First-principles data

Calculations on an O atom (bonded to 2 In and 2 Zn; 2.78 Å from the defect) at interstitial H (charge -1; as H on metal; nearest metals Zn at 1.7 Å, In at 2.1 Å, Zn at 2.9 Å, Ga at 3.0 Å and In at 3.2 Å) in amorphous InGaZnO4 with r²SCAN (remark: such values missed their lab check; a learned potential made the glass; usually not the lowest form at this charge; includes a lasting rearrangement of the glass) yield a quadrupole coupling C_Q of ¹⁷O of 2.13 MHz and a field-gradient asymmetry η of 0.49.

Calculations on an O atom (bonded to 2 In and 2 Zn; 3.16 Å from the defect) at an O vacancy (charge +2; the missing O was bonded to 1 In and 3 Zn; nearest metals Zn at 2.0 Å, Zn at 2.0 Å, Zn at 2.3 Å, In at 2.4 Å and In at 3.3 Å) in amorphous 1:1:2 indium-gallium-zinc oxide with r²SCAN (remark: such values missed their lab check; a learned potential made the glass; includes a lasting rearrangement of the glass) yield a quadrupole coupling C_Q of ¹⁷O of 2.20 MHz and a field-gradient asymmetry η of 0.61.

Calculations on an O atom (bonded to 3 In and 1 Ga at 1.89 to 2.61 Å) in amorphous 2:1:1 indium-gallium-zinc oxide (defect-free, quenched sample 2) with r²SCAN (remark: such values missed their lab check; a learned potential made the glass; the sign means little, as η is near 1) yield a quadrupole coupling C_Q of ¹⁷O of -2.76 MHz and a field-gradient asymmetry η of 0.95.

With r2SCAN with semicore states, we obtain for an O atom (bonded to 1 In and 3 Ga at 1.84 to 2.25 Å) in amorphous In-Ga-Zn oxide (In:Ga:Zn = 2:3:1) (defect-free, quenched sample 1) (remark: such values missed their lab check; a learned potential made the glass) a quadrupole coupling C_Q of ¹⁷O of 3.35 MHz.

Calculations on an O atom (bonded to 2 Ga and 2 Zn at 1.84 to 2.29 Å) in a-GaZnO (Ga:Zn = 2:1) (defect-free, quenched sample 1) with r²SCAN (remark: such values missed their lab check; a learned potential made the glass) yield a quadrupole coupling C_Q of ¹⁷O of -3.40 MHz and a field-gradient asymmetry η of 0.67.

With HSE06 on r2SCAN geometries, we obtain for an O atom (bonded to 2 In and 1 Ga; 2.56 Å from the defect) at an O vacancy (charge +2; the missing O was bonded to 2 In and 2 Ga; nearest metals Ga at 2.3 Å, In at 2.3 Å, Ga at 2.6 Å, In at 2.6 Å and In at 3.4 Å) in amorphous 4:2:3 indium-gallium-zinc oxide (remark: such values missed their lab check; a learned potential made the glass) a quadrupole coupling C_Q of ¹⁷O of 5.19 MHz.

With HSE06 on r2SCAN geometries, we obtain for an O atom (bonded to 2 In and 1 Zn; 3.04 Å from the defect) at an O vacancy (charge 0; the missing O was bonded to 1 In, 1 Ga and 2 Zn; nearest metals Zn at 1.6 Å, Ga at 1.8 Å, Zn at 1.8 Å, In at 2.9 Å and Zn at 3.4 Å) in amorphous In-Ga-Zn oxide (In:Ga:Zn = 2:1:2) (remark: such values missed their lab check; a learned potential made the glass) a quadrupole coupling C_Q of ¹⁷O of 4.38 MHz.

With LAK on r2SCAN geometries, we obtain for an O atom (neighbours Ga at 1.83 Å (which has 4 O), Ga at 1.88 Å (4 O), Ga at 1.92 Å (5 O); 2.4 Å from the defect) at an O vacancy (charge 0; the missing O was bonded to 2 In and 2 Ga; nearest metals In at 1.9 Å, Ga at 2.2 Å, In at 2.3 Å, Ga at 2.4 Å and In at 2.9 Å) in amorphous 3:2:1 indium-gallium-zinc oxide (remark: such values missed their lab check; a learned potential made the glass) a quadrupole coupling C_Q of ¹⁷O of 5.34 MHz and a field-gradient asymmetry η of 0.50.

With HSE06 on r2SCAN geometries, we obtain for an O atom (bonded to 3 Ga; 3.29 Å from the defect) at interstitial H (charge +1; as a hydroxyl; nearest metals Ga at 2.5 Å, Ga at 2.6 Å, Ga at 2.6 Å, Ga at 3.2 Å and Ga at 3.3 Å) in Ga₂O₃ in the amorphous state (remark: such values missed their lab check; a learned potential made the glass; the sign means little, as η is near 1) a quadrupole coupling C_Q of ¹⁷O of 4.89 MHz.

With HSE06 on r2SCAN geometries, we obtain for an O atom (bonded to 3 In and 1 Ga; 2.73 Å from the defect) at an O vacancy holding two H (charge 0; as two H on metals; the missing O was bonded to 2 In, 1 Ga and 1 Zn; nearest metals Ga at 2.0 Å, In at 2.4 Å, Zn at 2.4 Å, In at 2.5 Å and In at 3.2 Å) in amorphous 4:1:1 indium-gallium-zinc oxide (remark: such values missed their lab check; a learned potential made the glass) a quadrupole coupling C_Q of ¹⁷O of -1.94 MHz.

Calculations on an O atom (bonded to 2 In and 1 Ga; to 1 In and 2 Ga without the defect; 3.32 Å from the defect) at interstitial H (charge -1; as a hydroxyl; nearest metals Zn at 2.5 Å, In at 2.6 Å, In at 2.6 Å, Zn at 2.9 Å and Ga at 3.0 Å) in amorphous 2:2:1 indium-gallium-zinc oxide with LAK on r2SCAN geometries (remark: such values missed their lab check; a learned potential made the glass; metals trap two of the electrons, and in HSE06 such forms are almost never as stable as charge +1; includes a lasting rearrangement of the glass; the sign means little, as η is near 1) yield a quadrupole coupling C_Q of ¹⁷O of 3.96 MHz.

Calculations on an O atom (bonded to 4 In; 2.35 Å from the defect) at an O vacancy (charge 0; the missing O was bonded to 3 In and 1 Zn; nearest metals Zn at 1.5 Å, In at 2.0 Å, In at 2.4 Å, In at 2.7 Å and In at 3.4 Å) in amorphous In-Ga-Zn oxide (In:Ga:Zn = 3:1:2) with r²SCAN (remark: such values missed their lab check; a learned potential made the glass; includes a lasting rearrangement of the glass) yield a quadrupole coupling C_Q of ¹⁷O of 1.84 MHz and a field-gradient asymmetry η of 0.77.

Calculations on an O atom (bonded to 2 Ga and 1 Zn at 1.82 to 1.95 Å) in amorphous 1:3:2 indium-gallium-zinc oxide (defect-free, quenched sample 5) with r2SCAN with semicore states (remark: such values missed their lab check; a learned potential made the glass) yield a quadrupole coupling C_Q of ¹⁷O of 4.71 MHz.

With r²SCAN, we obtain for an O atom (bonded to 4 In; 3.10 Å from the defect) at an O vacancy (charge +2; the missing O was bonded to 3 In and 1 Ga; nearest metals Ga at 2.1 Å, In at 2.5 Å, In at 2.5 Å, In at 2.7 Å and In at 3.3 Å) in amorphous 3:1:1 indium-gallium-zinc oxide (remark: such values missed their lab check; a learned potential made the glass) a quadrupole coupling C_Q of ¹⁷O of 1.85 MHz and a field-gradient asymmetry η of 0.53.

With LAK on r2SCAN geometries, we obtain for an O atom (bonded to 1 In and 2 Zn; 3.20 Å from the defect) at interstitial H (charge -1; as a hydroxyl; nearest metals Zn at 2.4 Å, Ga at 2.5 Å, Zn at 2.6 Å, In at 2.8 Å and In at 3.0 Å) in amorphous In-Ga-Zn oxide (In:Ga:Zn = 5:1:6) (remark: such values missed their lab check; a learned potential made the glass; it may ionize in a larger cell; metals trap two of the electrons, and in HSE06 such forms are almost never as stable as charge +1) a quadrupole coupling C_Q of ¹⁷O of 4.00 MHz.

Calculations on an O atom (bonded to 2 In and 2 Zn at 2.07 to 2.15 Å) in a-InZnO (In:Zn = 1:3) (defect-free, quenched sample 2) with r2SCAN with semicore states (remark: such values missed their lab check; a learned potential made the glass) yield a quadrupole coupling C_Q of ¹⁷O of 3.57 MHz.

Calculations on an O atom (bonded to 1 Ga and 3 Zn at 1.92 to 2.11 Å) in amorphous 1:3:6 indium-gallium-zinc oxide (defect-free, quenched sample 2) with HSE06 on r2SCAN geometries (remark: such values missed their lab check; a learned potential made the glass) yield a quadrupole coupling C_Q of ¹⁷O of 3.51 MHz.

Calculations on an O atom (bonded to 3 In and 1 Ga; 3.53 Å from the defect) at an O vacancy holding one H (charge +1; as H on metal; the missing O was bonded to 1 In and 2 Ga; nearest metals Ga at 1.7 Å, In at 2.2 Å, Ga at 2.8 Å, In at 3.4 Å and Ga at 3.6 Å) in a-InGaO (In:Ga = 1:1) with r²SCAN (remark: such values missed their lab check; a learned potential made the glass; includes a lasting rearrangement of the glass) yield a quadrupole coupling C_Q of ¹⁷O of -2.31 MHz and a field-gradient asymmetry η of 0.09.